crystal, case, theory, remark, result
reaction TaCp2(NH)* → TaCp2N* + H* on N-terminated ε-TaN(10-11), -, RPBE//rev-vdW-DF2, -, transition-state energy relative to the adsorbed reactant 1.37 eV
HCOOH* → COOH* + H* on Rh(111) at a MeCp precoverage of 1.9 nm⁻², simulation cell of 1.57 nm² in the surface plane, rev-vdW-DF2, this method missed its lab check on clean surfaces' barriers, transition-state energy relative to the adsorbed reactant 0.37 eV; ETS − E(separately adsorbed products) 1.15 eV
CH3CH(ads) → CH3C(ads) + H(ads) on Al/Cu-terminated η2-CuAl(001) in the b < c < a axis setting, -, optB88-vdW//rev-vdW-DF2, the same calculation in rev-vdW-DF2 missed its lab check, transition-state energy relative to the adsorbed reactant 1.76 eV
CCC* dissociation into C2* and C* on the Al/Ru-terminated RuAl(110) surface, -, optB88-vdW//rev-vdW-DF2, the same calculation in rev-vdW-DF2 missed its lab check, transition-state energy relative to the adsorbed reactant 1.00 eV
decomposition of surface-bound CH3CH2I to surface-bound C2H5 and I on Mo(110) with 5.3 coadsorbed Br atoms per nm², simulation cell of 1.12 nm² in the surface plane, optB88-vdW//rev-vdW-DF2, "the same calculation in rev-vdW-DF2 missed its lab check on clean surfaces' barriers; the layer rearranges into a higher form than its reference, and a lower one may exist", transition-state energy relative to the adsorbed reactant 0.39 eV; ETS − E(separately adsorbed products) 1.59 eV; difference in gas-referenced transition-state energy between the covered and clean surfaces (covered − clean) 0.66 eV
decomposition step of surface-bound cyclic C(CH3)CCCHCH(O) to cyclic C(CH2)CCCHCH(O) plus adsorbed H on Ir(100), -, RPBE//rev-vdW-DF2, -, transition-state energy relative to the adsorbed reactant 0.88 eV
surface step Al(C2H5)F2* → AlF2* + C2H5* on Al-terminated ZrAl3(110) with the D0₂₃ structure, -, RPBE//rev-vdW-DF2, -, transition-state energy relative to the adsorbed reactant 0.49 eV; ETS relative to the gas-phase reactant -0.81 eV
"PtF4* → PtF3* + F* step on PtSi(011) with Si termination, axes b < a < c, and 12.7 Pt per nm² preadsorbed", simulation cell of 1.58 nm² in the surface plane, rev-vdW-DF2, "this method missed its lab check on clean surfaces' barriers; the surface itself rearranges; the layer rearranges into a lower form than its reference; an adsorbed state may be short-lived; the layer has a lower arrangement that the search missed; counts from the reactant's rearranged layer; the top may be too high, as its layer is in a higher form than the reactant's; the layer is metastable", transition-state energy relative to the adsorbed reactant 0.18 eV
"CH3CH2I* → CH2CH2I* + H* step on ruthenium(0001) carrying 3.1 preadsorbed N,N'-dimethylacetamidinate (Me-amd) ligands per nm²", "1.59 nm² cell, Me-amd: N,N'-dimethylacetamidinate", rev-vdW-DF2, "this method missed its lab check on clean surfaces' barriers; only an estimate, as no saddle converged; a reactant or product has no intact minimum; further bonds break past the saddle", transition-state energy relative to the adsorbed reactant 0.74 eV
"splitting of CH2C(CH2)NCHCH* into CH2C(CH2)N* and C2H2* on the (010) face of NiSi terminated by nickel and silicon (b the shortest axis, c the longest)", -, rev-vdW-DF2, this method missed its lab check, transition-state energy relative to the adsorbed reactant 0.80 eV
the reaction Ni(CH2CHCH2)(Cp)* → Ni(Cp)* + CH2CHCH2* on Al/Ni-terminated NiAl(110) precovered with 2.1 CH3CH(CH2)CH3 per nm², 0.94 nm² cell, rev-vdW-DF2, "this method missed its lab check on clean surfaces' barriers; the path may rise further; only an estimate, as no saddle converged", transition-state energy relative to the adsorbed reactant 0.67 eV; ETS relative to the gas-phase reactant -0.04 eV
reaction Ni(Me-amd)2* → Ni(CH3NC(CH3)NCH2)(Me-amd)* + H* on Ni(111), "Me-amd: N,N'-dimethylacetamidinate", r²SCAN+rVV10//rev-vdW-DF2, the same calculation in rev-vdW-DF2 missed its lab check, transition-state energy relative to the adsorbed reactant 0.65 eV; ETS relative to the gas-phase reactant -3.16 eV
*HN(CH3)2 → *N(CH3)2 + *H over Pt(111), -, optB88-vdW//rev-vdW-DF2, the same calculation in rev-vdW-DF2 missed its lab check, transition-state energy relative to the adsorbed reactant 1.24 eV; ETS relative to the gas-phase reactant -0.29 eV
cleavage of Si2Cl6* into SiCl2SiCl3* + Cl* on a δ-Ni2Si(100) slab (cell axes b < a < c) terminated by Ni and pre-covered by 13.4 Si per nm², simulation cell of 1.05 nm² in the surface plane, rev-vdW-DF2, this method missed its lab check on clean surfaces' barriers; the saddle is mainly another motion than the bond's breaking, transition-state energy relative to the adsorbed reactant 0.43 eV; ETS relative to the gas-phase reactant -0.17 eV
reaction Co(CO)3(NO)* → Co(CO)3* + NO* on Al/Co-terminated CoAl(110) precovered with 4.4 CO per nm², simulation cell of 0.91 nm² in the surface plane, rev-vdW-DF2, this method missed its lab check on clean surfaces' barriers; the saddle has no imaginary mode on a rigid slab, transition-state energy relative to the adsorbed reactant 0.33 eV; ETS relative to the gas-phase reactant -2.29 eV
reaction Co(iPr-dad)2* → Co(CH3CH(CH3)NCHCNCH(CH3)CH3)(iPr-dad)* + H* on Si-terminated CoSi2(111) precovered with 4.0 CH3 per nm², "1.49 nm² cell, iPr-dad: 1,4-diisopropyl-1,4-diazabutadiene", optB88-vdW//rev-vdW-DF2, "the same calculation in rev-vdW-DF2 missed its lab check on clean surfaces' barriers; the layer rearranges into a higher form than its reference, and a lower one may exist", transition-state energy relative to the adsorbed reactant 0.80 eV; difference in gas-referenced transition-state energy between the covered and clean surfaces (covered − clean) 0.25 eV